DFT results

bixbyite indium sesquioxide, complex of Ga replacing In and interstitial O, +2 charge state, on the indium site with 6 oxygen neighbors between 2.13 and 2.23 Å / r2SCAN (remark: such values missed their lab check) / O 1s BE(defective) − BE(pristine), initial state only, single atom, higher-valued of 2 kinds of site at 2.4 Å from the defect centre 1.27 eV / initial-state O 1s BE shift vs. pristine bulk (one atom, 4.0 Å from defect center) 0.62 eV / O 1s binding energy shift from the defect-free crystal in the initial-state approximation, for one atom 4.2 Å from the defect centre (lower value of 2 site types at this distance) 0.57 eV / O 1s BE(defective) − BE(pristine), initial state only, single atom, higher-valued of 2 kinds of site at 4.2 Å from the defect centre 0.87 eV